Simulation summary

Q: What does HSE06 give for orthorhombic Pd2Hf (Immm, orthorhombic) (on the lattice of TaPd2)?
A: The density of states within about 0.2 eV of the Fermi energy is 0.394 states/eV per atom and the mean Fermi velocity ⟨vF⟩ is 6.222 10⁵ m/s.

Q: What does r²SCAN+SOC give for cubic GaPtMo6 (Pm-3, cubic) (remark: doubtful)?
A: The density of states within about 0.2 eV of the Fermi energy is 0.663 states/eV per atom.

Q: What does optB88-vdW give for orthorhombic NiZr3O (Cmcm, orthorhombic) (-1% biaxial strain in the (001) plane)?
A: The density of states within about 0.2 eV of the Fermi energy is 0.676 states/eV per atom.

Task: estimate the LDA (VWN) result for TiNbSe4 (P2/m) (+2% biaxial strain in the (001) plane).
Answer: density of states within about 0.2 eV of the Fermi energy 0.577 states/eV per atom

Task: estimate the r2SCAN result for MgZn4 (I4/m).
Answer: density of states within about 0.2 eV of the Fermi energy 0.296 states/eV per atom, Drude ħω_p (rms average over x, y and z) 9.252 eV, basal-plane Drude plasma energy ħω_p 9.431 eV, ωp ∥ c 8.884 eV, orientation-averaged ρλ product 7.725 10⁻¹⁶ Ω m² and resistivity–mean free path product in the basal plane 7.506 10⁻¹⁶ Ω m²

Task: estimate the AM05 result for VCu3 (Fm-3m).
Answer: density of states within about 0.2 eV of the Fermi energy 0.545 states/eV per atom and mean Fermi velocity ⟨vF⟩ 2.749 10⁵ m/s

Task: estimate the r²SCAN+SOC result for trigonal Nb3ZrC2P2 (P3m1, trigonal).
Answer: density of states within about 0.2 eV of the Fermi energy 0.245 states/eV per atom

Task: estimate the HSEsol result for tetragonal RuSi2 (I4/mcm, tetragonal).
Answer: density of states within about 0.2 eV of the Fermi energy 0.337 states/eV per atom

Task: estimate the PBEsol result for orthorhombic Al4CdRu3 (Pmmm, orthorhombic).
Answer: density of states within about 0.2 eV of the Fermi energy 0.315 states/eV per atom, arithmetic mean of the Voigt and Reuss shear moduli 84.39 GPa, aggregate Young's modulus Y (VRH) 218.6 GPa, VRH Poisson's ratio 0.295, longitudinal sound velocity vl (polycrystalline) 6.122 km/s and transverse elastic wave velocity in the polycrystal 3.300 km/s

Q: What does HSE06 give for Pt2Mo-type VNi2 (Immm) (-0.8% biaxial strain in the (001) plane)?
A: The density of states within about 0.2 eV of the Fermi energy is 0.580 states/eV per atom, the mean Fermi velocity ⟨vF⟩ is 5.141 10⁵ m/s, the strain energy Es is 1.852 meV atom⁻¹ and the mean biaxial stress (tension positive) is -3.500 GPa.

Q: What does LDA give for tetragonal MnV2 (I4/mmm, tetragonal) (-1.5% biaxial strain in the (110) plane, other dimensions held)?
A: The density of states within about 0.2 eV of the Fermi energy is 0.455 states/eV per atom, the mean Fermi velocity ⟨vF⟩ is 5.731 10⁵ m/s, the strain energy Es is 9.623 meV atom⁻¹ and the mean biaxial stress (tension positive) is -9.197 GPa.

Task: estimate the r2SCAN result for hexagonal Sc2TeSe (P-6m2, hexagonal) (+4.5% uniaxial strain along [0001]).
Answer: density of states within about 0.2 eV of the Fermi energy 0.759 states/eV per atom, mean Fermi velocity ⟨vF⟩ 2.980 10⁵ m/s, Drude ħω_p (rms average over x, y and z) 2.970 eV, basal-plane Drude plasma energy ħω_p 2.853 eV, ωp ∥ c 3.192 eV and orientation-averaged ρλ product 19.96 10⁻¹⁶ Ω m²

Q: What does SCAN+rVV10 give for tetragonal CdAgY4 (P4/mmm, tetragonal)?
A: The density of states within about 0.2 eV of the Fermi energy is 1.611 states/eV per atom.

Task: estimate the r2SCAN result for orthorhombic CrNb5 (Cmmm, orthorhombic).
Answer: density of states within about 0.2 eV of the Fermi energy 1.212 states/eV per atom

Task: estimate the r2SCAN result for tetragonal Ti3B2 (P4/mbm, tetragonal).
Answer: density of states within about 0.2 eV of the Fermi energy 1.095 states/eV per atom

Task: estimate the HSE06+D3(BJ) result for monoclinic W2NbS4Te2 (Cm, monoclinic) (at 3 GPa).
Answer: density of states within about 0.2 eV of the Fermi energy 0.330 states/eV per atom

Q: What does TM give for tetragonal TaSr2O4 (I4/mmm, tetragonal) (at 2 GPa)?
A: The density of states within about 0.2 eV of the Fermi energy is 0.365 states/eV per atom.

Task: estimate the rev-vdW-DF2 result for trigonal Ga3NAs2 (P3m1, trigonal) (+2.4% biaxial strain in the (10-10) plane, other dimensions held).
Answer: density of states within about 0.2 eV of the Fermi energy 0.103 states/eV per atom

Q: What does r²SCAN+rVV10 give for hexagonal Ga2Ni4ZrLa (P-6m2, hexagonal)?
A: The density of states within about 0.2 eV of the Fermi energy is 0.702 states/eV per atom.

Task: estimate the HSE06 result for NiAlGe (F-43m).
Answer: density of states within about 0.2 eV of the Fermi energy 0.271 states/eV per atom and mean Fermi velocity ⟨vF⟩ 11.21 10⁵ m/s

Q: What does r²SCAN+SOC give for tetragonal SnCd2SiAs4 (I-42m, tetragonal) (+1.2% uniaxial strain along [100])?
A: The density of states within about 0.2 eV of the Fermi energy is 0.048 states/eV per atom.

Q: What does r²SCAN+SOC give for rhombohedral Sn2CuSb (R3m, rhombohedral) (on the lattice of AuSn2Sb)?
A: The density of states within about 0.2 eV of the Fermi energy is 0.523 states/eV per atom and the mean Fermi velocity ⟨vF⟩ is 6.748 10⁵ m/s.

Q: What does OFR2 give for monoclinic MoO2I2 (C2/c, monoclinic) (at 6 GPa)?
A: The density of states within about 0.2 eV of the Fermi energy is 0.135 states/eV per atom.

Task: estimate the HSE06 result for trigonal In2Cu2Sb (P-3m1, trigonal).
Answer: density of states within about 0.2 eV of the Fermi energy 0.368 states/eV per atom